Calculated properties

hexagonal BiTeI (No. 186), free-standing 2D crystal, 2-layer by rVV10 → electron effective mass m* 0.26 mₑ
orthorhombic Pb$_3$ZrTi$_2$O$_9$ (No. 35), neutral oxygen vacancy (next to 2 Ti), 30-atom host supercell by DFT-PBE → average outward relaxation of the first-neighbor shell around the defect 0.133 angstrom, maximum host-atom displacement 0.259 angstrom
Si2CGe (P3m1), (11-20) surface, 7.0 Å film by DFT-PBE → EA 4.45 eV
Rb2PdC2 (P-3m1), (11-20) surface, 8.0 Å film by DFT-PBEsol → EA 1.83 eV
orthorhombic FeCoB$_2$ (No. 26), (010) face, thickness t = 11.8 Å by DFT (LDA) (remark: doubtful: it includes the strain energy of another functional's geometry) → specific surface energy 3.88 J m-2
orthorhombic W$_2$MoSi$_6$ (No. 21) by LAK (remark: doubtful: it includes the strain energy of another functional's geometry) → formation energy from the elements -0.19 eV/atom
rhombohedral ordered Cs$_{0.25}$Rb$_{1.75}$O (No. 160) by DFT-PBEsol → electron effective mass m* 0.34 mₑ
monoclinic Cs$_3$RbGa$_4$S$_8$ (No. 5) by r2SCAN0 (remark: doubtful: it includes the strain energy of another functional's geometry) → ΔE$_{mix}$ vs. C2/c CsGaS$_2$ and C2/c RbGaS$_2$ 1.903 meV/atom
monoclinic ordered MgS$_{0.75}$Te$_{0.25}$ (No. 6), antimony incorporated on the tellurium sublattice (site 2 of 2), site fraction 1/4 by DFT-PBEsol → ΔE$_{sub}$ 2.07 eV
orthorhombic SrGa$_2$Al$_2$ (No. 44), neutral antisite strontium on the aluminum sublattice (5-fold site), 25-atom supercell, referenced to the pure elements by PBE+D3(BJ) (remark: doubtful: it includes the strain energy of another functional's geometry) → ΔE$_f$ 1.92 eV
trigonal Ga$_2$BAl$_3$N$_6$ (No. 157) by DFT-PBEsol → lattice parameter along the a axis 5.279 angstrom, c 4.901 angstrom
orthorhombic ordered ZnSe$_{0.5}$S$_{0.5}$ (No. 31) by DFT (LDA) → calculated band gap 1.40 eV
trigonal SrZn$_2$Sb$_2$ (No. 164), neutral strontium vacancy, 30-atom host supercell by DFT-PBEsol → average outward relaxation of the first-neighbor shell around the defect -0.108 angstrom, maximum host-atom displacement 0.110 angstrom
rhombohedral HfZrCN (No. 160), (11$\bar{2}$0) face, thickness t = 8.2 Å by DFT-PBE → WF 3.15 eV
cubic Ru (No. 225), (001) face, thickness t = 9.4 Å by DFT-PBEsol → average DOS within approximately ±0.2 eV of the Fermi level 1.471 states/eV per atom
TaFe2 (Fd-3m), neutral Ta-on-Fe antisite, 24-atom cell, Fe-rich by PET-OMat-S (machine-learned potential) → ΔE$_f$ 1.62 eV
rhombohedral WSSe (No. 160) by r2SCAN+rVV10 (remark: doubtful: it includes the strain energy of another functional's geometry) → formation energy from the elements -0.77 eV/atom
trigonal ordered Sn$_{0.125}$Si$_{0.875}$ (No. 156), phosphorus incorporated on the silicon sublattice (site 1 of 7), site fraction 1/28 by DFT-r2SCAN → lattice parameter along the a axis 3.928 angstrom, c 12.94 angstrom, average nearest-neighbor distance at the 4-coordinate dopant site 2.380 angstrom, volume change per atom -0.472 %
trigonal ScAl$_3$O$_6$ (No. 164), (10$\bar{1}$0) face, thickness t = 5.4 Å by DFT-PBEsol → IP 6.55 eV
K (Im-3m), neutral K interstitial, 32-atom cell by DFT-PBEsol → maximum host-atom displacement 1.823 angstrom
cubic CsRbMnF$_6$ (No. 216), iron incorporated on the manganese sublattice, site fraction 1/4 by PBE0 → calculated HOMO-LUMO energy gap ΔE$_{HL}$ 4.425 eV, M$_{tot}$ per cell 11 Bohr magnetons, highest spin moment of any atom 2.517 Bohr magnetons
orthorhombic NbWMoSi$_6$ (No. 42), neutral silicon vacancy (next to 1 Mo, 3 Nb, 5 Si and 1 W), 27-atom supercell, referenced to the pure elements by DFT-PBEsol → ΔE$_f$ 3.26 eV
hexagonal Zr$_4$CdAlC$_2$ (No. 187), gallium incorporated on the aluminum sublattice, (0001)-oriented, in-plane biaxial strain of -0.75%, 1 of 4 sites doped by PET-OMAD-S (machine-learned potential) → ΔE$_{sub}$ -0.35 eV
Zn5S3SeTe (Imm2) by DFT-PBEsol → electron effective mass m* 0.13 mₑ